First-principles data

Formula & Case & Method & Remark & Result \\
\hline
a-InGaZnO (In:Ga:Zn = 3:2:1) & nearest metal to an H on metal at interstitial H (charge -1) & r2SCAN ΔSCF & not checked against measurements; a learned potential made the glass; without the cell's charged background, about 0.2 eV higher per unit of positive charge; some sites include a lasting rearrangement of the glass; most sites probably have a lower form & mean Ga 2p core-level binding-energy shift over 9 Ga sites (relative to the Ga mean in the defect-free film) -0.21 eV; min. ΔBE(Ga 2p) (9 Ga sites, vs. mean Ga BE of the defect-free film) -0.45 eV; E$_{b}$(Ga 2p, highest of 9 Ga sites) − E$_{b}$(Ga 2p, defect-free film mean) 0.10 eV; Ga 2p core-level binding energy shift relative to the Ga average in the defect-free film, averaged over the 3 sites bonded to 3 O and 1 H -0.07 eV; Ga 2p core-level binding energy shift relative to the Ga average in the defect-free film, averaged over the 4 sites bonded to 4 O and 1 H -0.22 eV; mean Zn 2p core-level binding-energy shift over 7 Zn sites (relative to the Zn mean in the defect-free film) -0.12 eV \\
reaction Ir(C2H4)2(Cp)* → Ir(C2H4)2* + (Cp)* on Ir(211) precovered with 1.6 (Cp) per nm² & slab area 1.82 × 10⁻¹⁴ cm² per cell & harmonic transition-state theory on rev-vdW-DF2 & this method missed its lab check on clean surfaces' barriers; an adsorbate's ring lies on the surface, and has nearly left its metal; the barrier may be too high, as the path starts above the reactants' lowest state; the saddle has no imaginary mode on a rigid slab; may be too fast, as any rise to the separated fragments isn't counted & log10(k$_{f}$/s⁻¹) at 200 °C 10.9; log10(k$_{f}$/s⁻¹) at 300 °C 11.2; log10(k$_{f}$/s⁻¹) at 400 °C 11.5 \\
V_Al with 2 added H near the a-Al$_{2}$O$_{3}$/a-InGaZnO$_{4}$ interface & distance from interface 1 into the amorphous Al$_{2}$O$_{3}$: 1.8 Å & HSE06 & one site in one model; includes a wider rearrangement of the stack; not checked against measurements & BE (positive if bound) vs. 2 separate interstitial H 5.2 Å into a-Al$_{2}$O$_{3}$, E$_{F}$ at the a-InGaZnO$_{4}$ gap centre 2.56 eV; E$_{b}$ (positive = bound) vs. 2 isolated interstitial H atoms 5.2 Å into a-Al$_{2}$O$_{3}$, E$_{F}$ at the CBM of a-InGaZnO$_{4}$ 2.56 eV \\
amorphous In-Ga-Zn oxide (In:Ga:Zn = 10:1:1) & O atom (bonded to 4 In; 3.82 Å from the defect) at an O vacancy (charge 0; the missing O was bonded to 4 In; nearest metals In at 1.8 Å, In at 2.0 Å, In at 2.4 Å, In at 2.7 Å and In at 3.9 Å) & r²SCAN & not checked against measurements; a learned potential made the glass; with the core hole its sign may differ & initial-state oxygen 1s core-electron binding energy minus its mean value in the film without defects 0.13 eV; change in the atom's initial-state O 1s binding energy on introducing the defect -0.21 eV \\